Calculations on 4H-SiC covered by amorphous Nd0.6Si0.4O1.7 with r2SCAN with hybrid band edges (remark: a learned potential made the glass; this method failed a lab check: barrier for electrons; 4f levels left out) yield a conduction band step from 4H-SiC to Nd0.6Si0.4O1.7 of 1.45 eV. Calculations on I4/mcm Ta2Ni(211) on Pm-3m RbCaF3(100) with r2SCAN+rVV10 with HSE06 band edges (remark: this method failed a lab check: a barrier's change between two metals on one substrate) yield an n-type barrier height of 2.22 eV and a p-type barrier height of 6.49 eV. Calculations on the body-centered cubic V (100)/monoclinic ZrSe3 (001) interface with r2SCAN+rVV10 with HSE06 band edges (remark: this method failed a lab check: a barrier's change between two metals on one substrate) yield an n-type barrier height of 0.0695 eV and a p-type barrier height of 0.877 eV. Calculations on the orthorhombic Ni3B (001)/wurtzite-stannite Cu2CdSiSe4 (110) interface with r2SCAN+rVV10 with HSE06 band edges (remark: this method failed a lab check: a barrier's change between two metals on one substrate) yield an n-type barrier height of 0.474 eV and a p-type barrier height of 1.10 eV. Calculations on the rhombohedral MoB2 (01-12)/B1 MgO (100) interface with r2SCAN+rVV10 with HSE06 band edges (remark: this method failed a lab check: a barrier's change between two metals on one substrate) yield an n-type barrier height of 3.20 eV and a p-type barrier height of 3.49 eV. With r2SCAN with HSE06 band edges, we obtain for the InGaP2 (110)/Mg interface (remark: this method failed a lab check: a barrier's change between two contacts on one III–V crystal; this method failed a lab check: a barrier's change between two nitrides or other such compounds on Si or Ge) an n-type barrier height of 0.594 eV and a p-type barrier height of 1.14 eV. With r2SCAN+rVV10 with HSE06 band edges, we obtain for the interface between Cu (111) and AlF3 (10−10) (rhombohedral trifluoride structure) an n-type barrier height of 2.82 eV. With r2SCAN+rVV10 with HSE06 band edges, we obtain for the orthorhombic Cu2SnTe3 (010)/tetragonal Ba2CaWO6 (001) interface, fit 2 (remark: this method failed a lab check: a barrier's change between two metals on one substrate) an n-type barrier height of 1.15 eV and a p-type barrier height of 3.10 eV.